Calculated properties

Q: What does r2SCAN give for Y<sub>2</sub>Pd intermetallic (No. 139)?
A: The electric field gradient V<sub>zz</sub> at Y is 3.20 ×10²¹ V/m², the η of the EFG at Y is 0.00, the electric field gradient V<sub>zz</sub> at Pd is -1.70 ×10²¹ V/m², the η of the EFG at Pd is 0.00, the abs(C<sub>Q</sub>) for Pd is 27.2 MHz and the highest pure quadrupole resonance frequency of palladium is 8.15 MHz.

Task: estimate the r2SCAN result for WMnIr<sub>6</sub> intermetallic (No. 123).
Answer: electric field gradient V<sub>zz</sub> at W -2.38 ×10²¹ V/m², η of the EFG at W 0.00, electric field gradient V<sub>zz</sub> at Mn -1.12 ×10²¹ V/m², η of the EFG at Mn 0.00, abs(C<sub>Q</sub>) for Mn 8.96 MHz and highest pure quadrupole resonance frequency of manganese 2.69 MHz

Q: What does r2SCAN give for La<sub>4</sub>Pt<sub>3</sub>Cu intermetallic (No. 25)?
A: The electric field gradient V<sub>zz</sub> at Cu is 4.28 ×10²¹ V/m², the η of the EFG at Cu is 0.36, the abs(C<sub>Q</sub>) for Cu is 22.7 MHz and the highest pure quadrupole resonance frequency of copper is 11.6 MHz.

Task: estimate the r2SCAN result for TiNiIrPt intermetallic (No. 47).
Answer: electric field gradient V<sub>zz</sub> at Ti -1.43 ×10²¹ V/m², η of the EFG at Ti 0.90, abs(C<sub>Q</sub>) for Ti 8.55 MHz, highest pure quadrupole resonance frequency of titanium 1.67 MHz, electric field gradient V<sub>zz</sub> at Ni -1.82 ×10²¹ V/m² and η of the EFG at Ni 0.11

Q: What does r2SCAN give for calcium nickel rhodium germanide (Ca<sub>2</sub>NiRhGe<sub>2</sub>) (No. 115)?
A: The electric field gradient V<sub>zz</sub> at Ca is 0.24 ×10²¹ V/m², the η of the EFG at Ca is 0.03, the abs(C<sub>Q</sub>) for Ca is 0.239 MHz, the highest pure quadrupole resonance frequency of calcium is 0.051 MHz, the electric field gradient V<sub>zz</sub> at Ni is -2.96 ×10²¹ V/m² and the η of the EFG at Ni is 0.00.

Q: What does r2SCAN give for strontium tungsten nitride (Sr<sub>2</sub>WN<sub>3</sub>) (No. 15)?
A: The electric field gradient V<sub>zz</sub> at W is -32.6 ×10²¹ V/m² and the η of the EFG at W is 0.18.

Task: estimate the r2SCAN result for Pd5Pt6Bi (Immm).
Answer: electric field gradient V<sub>zz</sub> at Bi 9.91 ×10²¹ V/m², η of the EFG at Bi 0.81, abs(C<sub>Q</sub>) for Bi 101 MHz and highest pure quadrupole resonance frequency of bismuth 15.9 MHz

Q: What does r2SCAN+rVV10 give for C<sub>9</sub>H<sub>5</sub>ClINO (No. 14)?
A: The electric field gradient V<sub>zz</sub> at Cl is 37.2 ×10²¹ V/m², the η of the EFG at Cl is 0.11, the abs(C<sub>Q</sub>) for Cl is 73.5 MHz and the highest pure quadrupole resonance frequency of chlorine is 36.8 MHz.